Simulation summary

## SnK2BrI3 (No. 71)
hybrid DFT (HSE06) results
calculated bandgap energy: 1.2 eV

## CuZnTeF (No. 129)
DFT-PBEsol results
calculated bandgap energy: 0.0 eV

## metallic silver (Ag) (No. 225), uniaxial strain ε = +2% along [110]
DFT (LDA) results
calculated bandgap energy: 0.0 eV
experiment: unstrained Ag (Fm-3m): band gap = 0 eV (a metal, no gap)

## Zr2Hf4Mg3 (No. 2)
mBEEF results
calculated bandgap energy: 0.0 eV